Simulation summary

- Mg3CdTe4 (P-43m), Zr on Cd's site, an ordered alloy: r2SCAN+rVV10 (remark: the spin is unsure) unpaired electrons (charge +2) 0.0, unpaired electrons (charge +1) 1, unpaired electrons (charge 0) 2, local moment on the Zr atom (charge +1, in its PAW sphere) 0.68 μB, local moment on the Zr atom (charge 0, in its PAW sphere) 1.22 μB
- Ga3AlP4 (P-43m), As on Al's site, an ordered alloy: r2SCAN unpaired electrons (charge +2) 0.0, unpaired electrons (charge +1) 1, unpaired electrons (charge 0) 0.0, unpaired electrons (charge -1) 1, local moment on the As atom (charge +1, in its PAW sphere) 0.08 μB, local moment on the As atom (charge -1, in its PAW sphere) 0.19 μB
- InAl3As4 (P-43m), Pd on Al's site, an ordered alloy: r2SCAN (remark: the spin is unsure) unpaired electrons (charge +1) 0.0, unpaired electrons (charge 0) 1, unpaired electrons (charge -2) 1, local moment on the Pd atom (charge 0, in its PAW sphere) 0.28 μB
- HfZrO4 (Cmmm), Ba on Hf's site: r2SCAN unpaired electrons (charge +2) 0.0, unpaired electrons (charge +1) 1, unpaired electrons (charge 0) 0.0, unpaired electrons (charge -1) 1, unpaired electrons (charge -2) 0.0